Calculated properties

r2SCAN run on Ga2AlPAs2 in P3m1, -0.75% biaxial strain in the (0001) plane finished: lattice strain perpendicular to the (0001) planes = 0.347 %
r2SCAN run on Al2B6N5P3 in P3m1, -1.5% biaxial strain in the (0001) plane finished: lattice strain perpendicular to the (0001) planes = 0.312 %
HSE06+D3 run on AsSeCl in P3m1, +1.5% biaxial strain in the (0001) plane finished: lattice strain perpendicular to the (0001) planes = -0.875 %
r2SCAN run on In2AlP2As in P3m1, -4.5% biaxial strain in the (0001) plane finished: lattice strain perpendicular to the (0001) planes = 2.616 %
rVV10 run on ZrNb2ReS8 in P3m1, +1.6% biaxial strain in the (0001) plane finished: lattice strain perpendicular to the (0001) planes = -0.561 %
HSE06 run on Mg2Cd3S3Se2 in R3m, +3% biaxial strain in the (0001) plane finished: lattice strain perpendicular to the (0001) planes = -2.334 %
r2SCAN run on Sc2InN3 in P-3m1, -2.4% biaxial strain in the (0001) plane finished: lattice strain perpendicular to the (0001) planes = 1.189 %
r2SCAN run on Na3MoO3F3 in R3, -4.5% biaxial strain in the (0001) plane finished: lattice strain perpendicular to the (0001) planes = 4.473 %
r2SCAN run on SnGeSeTe in R3m, -1.5% biaxial strain in the (0001) plane finished: lattice strain perpendicular to the (0001) planes = 2.302 %
r2SCAN run on ordered Ge0.25Si0.75 in P3m1, +1.2% biaxial strain in the (0001) plane finished: lattice strain perpendicular to the (0001) planes = -0.325 %
HSE06 run on Cd2Zn3S2Te3 in R3m, +2.4% biaxial strain in the (0001) plane finished: lattice strain perpendicular to the (0001) planes = -1.537 %
rVV10 run on WTiSe3Te in P3m1, -1.5% biaxial strain in the (0001) plane finished: lattice strain perpendicular to the (0001) planes = 0.833 %
r2SCAN run on ordered Sn0.125Si0.875 in R3, +3% biaxial strain in the (0001) plane finished: lattice strain perpendicular to the (0001) planes = -1.915 %
HSE06 run on LiSc2TaO6 in R3, +1.5% biaxial strain in the (0001) plane finished: lattice strain perpendicular to the (0001) planes = -0.857 %
r2SCAN run on hexagonal diamond Si in P63/mmc, -0.75% biaxial strain in the (0001) plane finished: lattice strain perpendicular to the (0001) planes = 0.240 %
r2SCAN run on Mo2Si3C5 in R3m, +1% biaxial strain in the (0001) plane finished: lattice strain perpendicular to the (0001) planes = -0.553 %
r2SCAN run on SnGe2C in R3m, -1% biaxial strain in the (0001) plane finished: lattice strain perpendicular to the (0001) planes = 0.322 %
r2SCAN run on LaCoPoO6 in P312, +4.5% biaxial strain in the (0001) plane finished: lattice strain perpendicular to the (0001) planes = -4.839 %
r2SCAN run on Ti5In in P-62m, -0.5% biaxial strain in the (0001) plane finished: lattice strain perpendicular to the (0001) planes = 0.316 %
PBEsol run on ScAuO2 in P63/mmc, -0.5% biaxial strain in the (0001) plane finished: lattice strain perpendicular to the (0001) planes = 0.306 %
r2SCAN run on caesium hexachloroantimonate (CsSbCl6) in R-3, -2.4% biaxial strain in the (0001) plane finished: lattice strain perpendicular to the (0001) planes = 0.928 %
r2SCAN run on MgZnS2 in R3m, -3% biaxial strain in the (0001) plane finished: lattice strain perpendicular to the (0001) planes = 2.106 %
PBEsol run on Zn3S2Se in P3m1, +1.5% biaxial strain in the (0001) plane finished: lattice strain perpendicular to the (0001) planes = -0.949 %
PBEsol run on plutonium(III) chloride (PuCl3) in P6_3/m, +1.5% biaxial strain in the (0001) plane finished: lattice strain perpendicular to the (0001) planes = -1.312 %